Crystal; Space group; Case; Functional; Remark; Result
monoclinic ZrO2; P21/c; Cd on Zr's site; HSE; this charge state isn't settled; "nearest-neighbour distance dNN of Cd (neighbour: O), charge +2 2.13 angstrom; magnitude of the Cd displacement from its lattice site for defect charge +2 0.26 angstrom; nearest-neighbour distance dNN of Cd (neighbour: O), charge +1 2.21 angstrom; magnitude of the Cd displacement from its lattice site for defect charge +1 0.32 angstrom; nearest-neighbour distance dNN of Cd (neighbour: O), charge 0 2.17 angstrom; magnitude of the Cd displacement from its lattice site for defect charge 0 0.21 angstrom"
alpha-quartz SiO2; -; cadmium substitutional on silicon (Cd(Si)); HSE; this charge state isn't settled; "nearest-neighbour distance dNN of Cd (neighbour: O), charge 0 1.95 angstrom; magnitude of the Cd displacement from its lattice site for defect charge 0 1.39 angstrom; nearest-neighbour distance dNN of Cd (neighbour: O), charge -1 2.01 angstrom; magnitude of the Cd displacement from its lattice site for defect charge -1 0.37 angstrom; nearest-neighbour distance dNN of Cd (neighbour: O), charge -2 2.08 angstrom; magnitude of the Cd displacement from its lattice site for defect charge -2 0.27 angstrom"